Cl adatom on N(CH3)2-precovered, Si-terminated NbSi2(10-12) (3.9 N(CH3)2 per nm²), surface cell area 1.53 nm² by r2SCAN+rVV10//rev-vdW-DF2 (remark: the same calculation in rev-vdW-DF2 missed its lab check on clean surfaces; the surface itself rearranges) → binding energy to the surface (negative if bound) -3.72 eV, change in adsorbate binding energy from the clean surface (positive = weakened, negative = strengthened) 0.09 eV
Al(CH3)3 on Br-precovered Mo(321) (6.3 Br/nm²), surface cell area 1.11 nm² by r2SCAN+rVV10//rev-vdW-DF2 (remark: the same calculation in rev-vdW-DF2 missed its lab check on clean surfaces; an adsorbed state may be short-lived) → binding energy to the surface (negative if bound) -1.02 eV, change in adsorbate binding energy from the clean surface (positive = weakened, negative = strengthened) 1.82 eV
GaN(0001) with NH2 on three of every four top Ga atoms and NH3 on the fourth, with adsorbed RuO4, molecularly adsorbed at 0.95 per nm² by r2SCAN+rVV10 (remark: not checked against measurements; the gap nearly closes, so it's sensitive to the cell and method; the slab has an unscreened polarization field) → ΔE_ads (negative means binding) -0.47 eV
AlH3(N(CH3)3) adsorbed on Al/Co-terminated CoAl(110) precovered with 14.3 Al per nm², surface cell area 0.91 nm² by r2SCAN+rVV10//rev-vdW-DF2 (remark: the same calculation in rev-vdW-DF2 missed its lab check on clean surfaces; the slab's lower magnetic state isn't used) → binding energy to the surface (negative if bound) -1.87 eV
Si2H6 on Si-precovered Ru(10-15) (5.9 Si/nm²), surface cell area 1.35 nm² by RPBE//rev-vdW-DF2 (remark: the same calculation in rev-vdW-DF2 missed its lab check on clean surfaces; an adsorbate has partly split; an adsorbed state may be short-lived; it may split as it lands) → binding energy to the surface (negative if bound) -2.17 eV
atomic N adsorbed on bare Si(111), with adatoms and rest atoms (2×2), adsorbate loading of 0.65 per nm² by rev-vdW-DF2//r2SCAN+rVV10 (remark: the same calculation in r2SCAN+rVV10 missed its lab check) → ΔE_ads (negative means binding) -5.30 eV, adsorption energy with respect to 1/2 N2(g) -0.14 eV
SiH2I2 adsorbed on bare GaAs(110), coverage 0.74 per nm², intact by RPBE-D3//r2SCAN+rVV10 (remark: the same calculation in r2SCAN+rVV10 missed its lab check; at best metastable, as a reacted form is lower in r2SCAN+rVV10) → ΔE_ads (negative means binding) -0.75 eV
Cu(iPr-amd) adsorbed on Al-terminated θ-CuAl2(001) precovered with 16.4 H per nm², 1.83 nm² cell, iPr-amd: N,N'-diisopropylacetamidinate by optB88-vdW//rev-vdW-DF2 (remark: the same calculation in rev-vdW-DF2 missed its lab check on clean surfaces; the surface itself rearranges; the layer rearranges into a higher form than its reference, and a lower one may exist; may include a further rebuilding of the surface) → binding energy to the surface (negative if bound) -4.34 eV, change in adsorbate binding energy from the clean surface (positive = weakened, negative = strengthened) 0.10 eV
Si(OEt)4 adsorbed on bare θ-TaN(0001), ending in Ta, molecularly adsorbed at 1.12 per nm² by rev-vdW-DF2 (remark: the same calculation in r2SCAN+rVV10 missed its lab check; the surface is metastable, as it has a lower form; at best metastable, as a reacted form is lower in r2SCAN+rVV10) → ΔE_ads (negative means binding) -2.52 eV
CH4 on clean Ge(111)-(2×2) with adatoms and rest atoms, molecularly adsorbed at 0.60 per nm² by rev-vdW-DF2//r2SCAN+rVV10 (remark: the same calculation in r2SCAN+rVV10 missed its lab check) → ΔE_ads (negative means binding) -0.16 eV
H2 adsorbed on Cl-precovered (5.6 nm⁻²) Al-terminated RuAl(100), surface cell area 1.07 nm² by optB88-vdW//rev-vdW-DF2 (remark: the same calculation in rev-vdW-DF2 missed its lab check on clean surfaces; the search may have missed a lower arrangement of the layer) → binding energy to the surface (negative if bound) -0.20 eV, change in adsorbate binding energy from the clean surface (positive = weakened, negative = strengthened) -0.14 eV
N2H4 adsorbed on bare bixbyite Y2O3(111), coverage 0.52 per nm², intact by RPBE-D3//r2SCAN+rVV10 → ΔE_ads (negative means binding) -1.30 eV
acetylacetone (enol) adsorbed on bare TaC(100), coverage 0.78 per nm², intact by r2SCAN+rVV10 (remark: this method missed its lab check) → ΔE_ads (negative means binding) -2.07 eV
HCl_ad on the RhAl(110) facet terminated by both Al and Rh and already bearing P adatoms at an areal density of 7.9 nm⁻², surface cell area 1.01 nm² by r2SCAN+rVV10//rev-vdW-DF2 (remark: the same calculation in rev-vdW-DF2 missed its lab check on clean surfaces; the layer has a lower arrangement that the search missed; the search may have missed a lower arrangement of the layer) → binding energy to the surface (negative if bound) -0.40 eV
cyclo[CH2CH2CH2CH2CH2CH2] adsorbed on Si-terminated C49-TiSi2(021) (axes a < c < b) by r2SCAN+rVV10//rev-vdW-DF2 (remark: the same calculation in rev-vdW-DF2 missed its lab check) → binding energy to the surface (negative if bound) -0.39 eV, E_form using CH4 gas and H2 gas as references 3.95 eV
H2O on O-precovered Rh(211) (7.5 O/nm²), surface cell area 1.07 nm² by rev-vdW-DF2 (remark: this method missed its lab check on clean surfaces) → binding energy to the surface (negative if bound) -0.57 eV, change in adsorbate binding energy from the clean surface (positive = weakened, negative = strengthened) 0.08 eV
MeOH adsorbed on AlN(10-10), with one F on each top Al and one H on each top N, coverage 1.08 per nm², intact by RPBE-D3//r2SCAN+rVV10 (remark: not checked against measurements) → ΔE_ads (negative means binding) -0.68 eV
BF3 adsorption on clean P4_2/mnm SnO2(110), molecularly adsorbed at 0.78 per nm² by RPBE-D3//r2SCAN+rVV10 (remark: not checked against measurements; depends on the slab's thickness; at best metastable, as a reacted form is lower in r2SCAN+rVV10) → ΔE_ads (negative means binding) -0.26 eV
SiBr2/HfSi(210) (Si termination, lattice parameters b < c < a) by r2SCAN+rVV10//rev-vdW-DF2 (remark: the same calculation in rev-vdW-DF2 missed its lab check; some starts fell apart, so it may be short-lived) → binding energy to the surface (negative if bound) -3.08 eV, energy of formation from HBr(g), SiH4(g) and H2(g) -3.02 eV
Al(C2H5)2Cl adsorbed on Al-terminated NiAl(100) by r2SCAN+rVV10//rev-vdW-DF2 (remark: the same calculation in rev-vdW-DF2 missed its lab check; some starts fell apart, so it may be short-lived) → binding energy to the surface (negative if bound) -2.27 eV, E_form using solid Al and CH4, HCl and H2 gases as references -0.26 eV
SiH3Cl adsorbed on Ni/Si-terminated NiSi(111) precovered with 1.9 dmap per nm², 1.54 nm² cell, dmap: 1-dimethylamino-2-propoxide by rev-vdW-DF2 (remark: this method missed its lab check on clean surfaces; the layer has a lower arrangement that the search missed) → binding energy to the surface (negative if bound) -0.66 eV
SiH3(NMe2) adsorbed on fluorinated anatase TiO2(001), with 4.7 terminal F per nm², molecularly adsorbed at 0.78 per nm² by RPBE-D3//r2SCAN+rVV10 (remark: not checked against measurements; the real surface's reconstruction is left out) → ΔE_ads (negative means binding) -0.91 eV
cyclo[C(CH2)CHCHCHCH] adsorbed on Hf/N-terminated HfN(100) by r2SCAN+rVV10//rev-vdW-DF2 (remark: the same calculation in rev-vdW-DF2 missed its lab check) → binding energy to the surface (negative if bound) -3.90 eV, E_form using CH4 gas and H2 gas as references 4.94 eV
Al(C2H5)Cl2 adsorbed on Al-terminated D023-ZrAl3(110) by RPBE//rev-vdW-DF2 (remark: the same calculation in rev-vdW-DF2 missed its lab check) → binding energy to the surface (negative if bound) -1.05 eV, E_form using solid Al and CH4, HCl and H2 gases as references -1.54 eV
pyridine adsorbed on fluorinated α-Al2O3(0001), with 5.1 terminal F and 5.1 bridging F per nm², coverage 0.73 per nm², intact by ωB97M-V//r2SCAN+rVV10 (remark: not checked against measurements; a bond of the surface opens) → ΔE_ads (negative means binding) -1.93 eV
acetic acid adsorbed on hydroxylated monoclinic ZrO2(-111), with 2.3 terminal OH, 2.3 bridging OH and 2.3 H2O per nm², molecularly adsorbed at 0.75 per nm² by rev-vdW-DF2//r2SCAN+rVV10 (remark: not checked against measurements; at best metastable, as a reacted form is lower in r2SCAN+rVV10) → ΔE_ads (negative means binding) -1.26 eV
BH3 on F-precovered Ir(211) (14.6 F/nm²), surface cell area 1.09 nm² by r2SCAN+rVV10//rev-vdW-DF2 (remark: the same calculation in rev-vdW-DF2 missed its lab check on clean surfaces; the layer rearranges into a higher form than its reference, and a lower one may exist; the layer has a lower arrangement that the search missed) → binding energy to the surface (negative if bound) -2.32 eV
Me2NSiH3 on a clean Cu(110) surface, molecularly adsorbed at 0.93 per nm² by vdW-DF2 (remark: the same calculation in r2SCAN+rVV10 missed its lab check; at best metastable, as a reacted form is lower in r2SCAN+rVV10) → ΔE_ads (negative means binding) -0.70 eV
SiH2Cl2 adsorbed on F-precovered (15.7 nm⁻²) Si-terminated TaSi2(10-12), surface cell area 1.53 nm² by rev-vdW-DF2 (remark: this method missed its lab check on clean surfaces; the surface itself rearranges; the layer rearranges into a lower form than its reference; it may split as it lands; the search may have missed a lower arrangement of the layer; may include a further rebuilding of the surface) → binding energy to the surface (negative if bound) -0.34 eV
H2O2 adsorbed on the clean La2O3(0001) surface of the hexagonal phase, molecularly adsorbed at 0.83 per nm² by rev-vdW-DF2//r2SCAN+rVV10 (remark: at best metastable, as a reacted form is lower in r2SCAN+rVV10) → ΔE_ads (negative means binding) -0.86 eV
CpHf(NMe2)3 adsorbed on clean Ta(110), molecularly adsorbed at 0.81 per nm² by r2SCAN+rVV10 (remark: this method missed its lab check; partly dissociated, with a bond stretched by over 18%) → ΔE_ads (negative means binding) -3.87 eV
PF3 adsorbed on silicon-terminated PtSi(011) (lattice axes b < a < c) with a precoverage of 12.7 Pt per nm², surface cell area 1.58 nm² by r2SCAN+rVV10//rev-vdW-DF2 (remark: the same calculation in rev-vdW-DF2 missed its lab check on clean surfaces; the surface itself rearranges; the layer rearranges into a lower form than its reference; an adsorbed state may be short-lived; the layer has a lower arrangement that the search missed; the layer is metastable) → binding energy to the surface (negative if bound) -2.03 eV